Q: What does r2SCAN+rVV10 give for C12H44N4O16P4 (space group No. 2)?
A: The mean Bader atomic volume of carbon is 8.6 Å^3, the mean Bader atomic volume of hydrogen is 4.7 Å^3, the mean Bader atomic volume of phosphorus is 2.9 Å^3, the mean Bader atomic volume of oxygen is 17.5 Å^3 and the mean Bader atomic volume of nitrogen is 8.8 Å^3.

Q: What does r2SCAN+rVV10 give for Tl2KBSe3 (space group No. 11)?
A: The mean Bader atomic volume of potassium is 21.4 Å^3, the mean Bader atomic volume of thallium is 31.2 Å^3, the mean Bader atomic volume of boron is 7.7 Å^3 and the mean Bader atomic volume of selenium is 33.4 Å^3.

Task: estimate the DFT (r2SCAN) result for Ir2Eu2GeC (space group No. 71).
Answer: mean Bader atomic volume of europium 20.3 Å^3, mean Bader atomic volume of iridium 25.7 Å^3, mean Bader atomic volume of germanium 20.5 Å^3 and mean Bader atomic volume of carbon 11.8 Å^3

Task: estimate the DFT (r2SCAN) result for Pd8Bi4Se (space group Pmm2).
Answer: mean Bader atomic volume of palladium 17.9 Å^3, mean Bader atomic volume of bismuth 21.8 Å^3 and mean Bader atomic volume of selenium 21.6 Å^3